cubic diamond (carbon), substitutional F atom (FC), charge -1, C3v symmetry, atom: the defect's F, with 1 C as neighbours
functional: PBEsol at r2SCAN's lattice
Einstein frequency along the stiffest axis (all other atoms fixed): 780 cm-1

rutile GeO2 in P42/mnm, Sb on Ge's site next to Si on Ge's site, charge +1, C2v symmetry, atom: the defect's Si, with 6 O as neighbours
functional: HSE06 at r2SCAN's lattice
Einstein frequency along the stiffest axis (all other atoms fixed): 596 cm-1

BN in F-43m, C on N's site next to a vacancy of N, charge +1, Cs symmetry, atom: the defect's C, with 4 B as neighbours
functional: r2SCAN
Einstein frequency along the stiffest axis (all other atoms fixed): 1087 cm-1
Einstein wavenumber along the intermediate principal axis (all other atoms fixed): 1021 cm-1
Einstein wavenumber along the softest principal axis (all other atoms fixed): 839 cm-1

zinc-blende ZnSe, P replacing Se (PSe), charge -1, Td symmetry, atom: the defect's P, with 4 Zn as neighbours
functional: r2SCAN
Einstein frequency along the stiffest axis (all other atoms fixed): 335 cm-1
Einstein wavenumber along the intermediate principal axis (all other atoms fixed): 335 cm-1
Einstein wavenumber along the softest principal axis (all other atoms fixed): 335 cm-1